DFT results

Compound & Space group & Functional & Result \\
\hline
Sc2CuAgSn2 & P3m1 & r²SCAN & plasma frequency 1.87 eV; rms Fermi velocity 4.17 ×10⁵ m/s; resistivity times mean free path 63.9 ×10⁻¹⁶ Ω m²; lowest plasma frequency 1.31 eV; highest plasma frequency 2.10 eV; resistivity times mean free path along best axis 52.4 ×10⁻¹⁶ Ω m² \\
AlPd6Y12 & No. 204 & r²SCAN & plasma frequency 1.43 eV; rms Fermi velocity 1.62 ×10⁵ m/s; resistivity times mean free path 40.9 ×10⁻¹⁶ Ω m² \\
Ni2Au3Zn4 & C2/m & r²SCAN & plasma frequency 6.45 eV; rms Fermi velocity 8.48 ×10⁵ m/s; resistivity times mean free path 10.4 ×10⁻¹⁶ Ω m²; lowest plasma frequency 5.71 eV; highest plasma frequency 7.25 eV; resistivity times mean free path along best axis 8.54 ×10⁻¹⁶ Ω m² \\
Au2Cu2ZrMg2Sc & No. 115 & r²SCAN & plasma frequency 4.71 eV; rms Fermi velocity 4.93 ×10⁵ m/s; resistivity times mean free path 11.8 ×10⁻¹⁶ Ω m²; lowest plasma frequency 4.67 eV; highest plasma frequency 4.80 eV; resistivity times mean free path along best axis 11.6 ×10⁻¹⁶ Ω m² \\
ScPd3Ge2 & C2/m & r²SCAN & plasma frequency 2.72 eV; rms Fermi velocity 2.98 ×10⁵ m/s; resistivity times mean free path 22.9 ×10⁻¹⁶ Ω m²; lowest plasma frequency 2.08 eV; highest plasma frequency 3.30 eV; resistivity times mean free path along best axis 16.2 ×10⁻¹⁶ Ω m² \\
LaScAs & P4/nmm & r2SCAN+rVV10 & plasma frequency 2.21 eV; rms Fermi velocity 3.24 ×10⁵ m/s; resistivity times mean free path 36.2 ×10⁻¹⁶ Ω m²; lowest plasma frequency 1.96 eV; highest plasma frequency 2.32 eV; resistivity times mean free path along best axis 33.2 ×10⁻¹⁶ Ω m² \\
La2RhPd3Sn2 & P3m1 & r²SCAN & plasma frequency 4.60 eV; rms Fermi velocity 5.36 ×10⁵ m/s; resistivity times mean free path 13.6 ×10⁻¹⁶ Ω m²; lowest plasma frequency 2.80 eV; highest plasma frequency 5.27 eV; resistivity times mean free path along best axis 10.8 ×10⁻¹⁶ Ω m² \\
NaAgSbBr6 & P312 & r2SCAN+rVV10 & plasma frequency 1.06 eV; rms Fermi velocity 1.54 ×10⁵ m/s; resistivity times mean free path 72.1 ×10⁻¹⁶ Ω m²; lowest plasma frequency 0.96 eV; highest plasma frequency 1.24 eV; resistivity times mean free path along best axis 57.0 ×10⁻¹⁶ Ω m² \\
Co4PdIn5 & P4/mmm & r²SCAN & plasma frequency 2.91 eV; rms Fermi velocity 3.33 ×10⁵ m/s; resistivity times mean free path 21.7 ×10⁻¹⁶ Ω m²; lowest plasma frequency 2.29 eV; highest plasma frequency 3.18 eV; resistivity times mean free path along best axis 18.3 ×10⁻¹⁶ Ω m² \\
Nb3Cr8Al & R3m & r²SCAN & plasma frequency 3.26 eV; rms Fermi velocity 3.18 ×10⁵ m/s; resistivity times mean free path 16.1 ×10⁻¹⁶ Ω m²; lowest plasma frequency 2.87 eV; highest plasma frequency 3.44 eV; resistivity times mean free path along best axis 14.3 ×10⁻¹⁶ Ω m² \\
AlVNb2B8 & No. 191 & r²SCAN & plasma frequency 5.39 eV; rms Fermi velocity 5.96 ×10⁵ m/s; resistivity times mean free path 10.5 ×10⁻¹⁶ Ω m²; lowest plasma frequency 4.90 eV; highest plasma frequency 5.62 eV; resistivity times mean free path along best axis 9.42 ×10⁻¹⁶ Ω m² \\
Mn6CaP4 & No. 187 & r²SCAN & plasma frequency 2.17 eV; rms Fermi velocity 2.21 ×10⁵ m/s; resistivity times mean free path 25.0 ×10⁻¹⁶ Ω m²; lowest plasma frequency 1.78 eV; highest plasma frequency 2.79 eV; resistivity times mean free path along best axis 15.8 ×10⁻¹⁶ Ω m² \\
In4Rh5Y & No. 123 & r²SCAN & plasma frequency 3.75 eV; rms Fermi velocity 3.99 ×10⁵ m/s; resistivity times mean free path 16.5 ×10⁻¹⁶ Ω m²; lowest plasma frequency 3.20 eV; highest plasma frequency 4.00 eV; resistivity times mean free path along best axis 13.2 ×10⁻¹⁶ Ω m² \\
Ta3S2 & No. 139 & r2SCAN+rVV10 & plasma frequency 4.62 eV; rms Fermi velocity 6.28 ×10⁵ m/s; resistivity times mean free path 15.1 ×10⁻¹⁶ Ω m²; lowest plasma frequency 2.02 eV; highest plasma frequency 5.47 eV; resistivity times mean free path along best axis 10.9 ×10⁻¹⁶ Ω m² \\
Ta2AuZn & P4mm & r²SCAN & plasma frequency 5.68 eV; rms Fermi velocity 6.03 ×10⁵ m/s; resistivity times mean free path 9.96 ×10⁻¹⁶ Ω m²; lowest plasma frequency 5.04 eV; highest plasma frequency 5.97 eV; resistivity times mean free path along best axis 8.52 ×10⁻¹⁶ Ω m² \\
Mg2Co3Sb & R-3m & r²SCAN & plasma frequency 2.51 eV; rms Fermi velocity 2.98 ×10⁵ m/s; resistivity times mean free path 26.6 ×10⁻¹⁶ Ω m²; lowest plasma frequency 2.17 eV; highest plasma frequency 3.07 eV; resistivity times mean free path along best axis 18.7 ×10⁻¹⁶ Ω m² \\